low quartz (SiO₂), fluorine-boron pair (FO–BSi), q = 0, point group C1
functional: r²SCAN
mean B–O distance (defect B to 3 O neighbours): 1.370 Å
F-Si bond distance at the defect site: 1.582 Å
total spin magnetic moment: 0 μB

initially bare Mo(110), after adsorbing 3.6 Cl per nm², 0.84 nm² cell
functional: r²SCAN+rVV10
mean net atomic charge (Bader) of added Cl with 3 Mo neighbors: -0.65 e
average Cl–Mo bond length of added Cl bonded to 3 Mo: 2.554 Å